Calculated properties

La$_{3}$NiO$_{4}$ (lanthanum nickel oxide) [R-3m, #166] by r2SCAN => net magnetic moment 0.00 μB/atom
S$_{8}$Sb$_{2}$Sc$_{2}$Sn [C2/m, #12] by HSE06+D3 => net magnetic moment 0.00 μB/atom
Li$_{2}$O$_{5}$Si$_{2}$ [Ccc2, #37] by r2SCAN => net magnetic moment 0.00 μB/atom
CaVO3F [P4/nmm] by r2SCAN => net magnetic moment 0.00 μB/atom
V3O7 [C2/c] by r2SCAN (remark: the magnetic order is undecided) => net magnetic moment 0.10 μB/atom
In$_{3}$Al$_{5}$As$_{8}$ (indium aluminum arsenide) [Pm, #6] by HSE06 => net magnetic moment 0.00 μB/atom
BaMg$_{2}$Te$_{3}$ (barium magnesium telluride) [C2/m, #12] by r2SCAN => net magnetic moment 0.00 μB/atom
O$_{4}$SiV$_{2}$ [Fd-3m, #227] by r2SCAN => net magnetic moment 0.00 μB/atom
AsRb$_{3}$S$_{2}$SeTe [Pnma, #62] by HSE06 => net magnetic moment 0.00 μB/atom
V2OS3 [P-1] by r2SCAN+rVV10 (remark: the magnetic order is undecided) => net magnetic moment 0.33 μB/atom
CoGaNbS$_{5}$ (cobalt gallium niobium sulfide) [P-3m1, #164] by r2SCAN+rVV10 (remark: the magnetic order is undecided) => net magnetic moment 0.09 μB/atom
Cu$_{2}$MoO$_{6}$ (copper molybdenum oxide) [Fddd, #70] by r2SCAN => net magnetic moment 0.00 μB/atom